Calculated properties

- HfSiO4 (space group I4_1/amd): HSE06+D3(BJ)-ATM calculated widest gap near the Fermi level 7.113 eV, calculated gap between filled and empty levels 7.113 eV [experiment: HfSiO4 (amorphous): band gap 6.0 eV]
- Al8In2P5SbAs4 (space group Cm): rSCAN (remark: doubtful: it includes the strain energy of another functional's geometry) energy of mixing from In2Al8P5Sb5 and In2Al8P5As5 in the Cm structure 6.411 meV/atom
- Co3Au (space group Pm-3m): MACE-MPA-0 (machine-learned potential) transverse speed of sound in a polycrystal 2.616 km/s, elastic Debye temperature 373.0 K
- SnPbSeTe(11-20) surface (space group R3m), d_slab = 4.5 Å: DFT-PBE mean distance to the nearest neighbour 2.850 Å, distance between the film's outermost nuclei 2.282 Å, shortest distance between two atoms 2.767 Å
- niobium molybdenum sulfide NbMo2S6 (space group Cm): GFN1-xTB (tight binding) volume 17 Å³/atom
- rock salt NiO(110) surface, d_slab = 8.7 Å: DFT-PBEsol (remark: not the ground state; doubtful) magnetic moment 0.2 μB/atom
- GaAlN2, (11-20) film, about 8 Å thick, with Sc for the outermost Al: DFT (LDA) calculated band gap 2.1 eV
- NbGeSb(100) surface (space group P4/nmm), d_slab = 9.2 Å: PET-OMat-S (machine-learned potential) surface energy 1.4 J/m2
- aluminum gallium nitride AlGa3N4 (space group Pm-3m): DFT (LDA) energy of mixing from AlN and GaN in the Fm-3m structure 25.71 meV/atom
- InBi2SbTe6 (space group Pm), 2D sheet, 2L: PBE+D3(BJ) (remark: doubtful) electron affinity 4.9 eV
- zinc blende SiGe, neutral vacant Si site (Va_Si), 32 atoms/cell: DFT-PBE calculated widest gap near the Fermi level 0.282 eV, calculated gap between filled and empty levels 0.000 eV [experiment: Si0.5Ge0.5 (alloy, amorphous): optical gap 1.45 eV (film, hydrogenated a-Si,Ge:H, about 50 at.% Ge, glow discharge, Tauc plot)]
- InS (space group Pnnm), (010) surface, 10.7 Å film: PBEsol+D3 (remark: doubtful: it includes the strain energy of another functional's geometry) surface energy 1.0 J/m2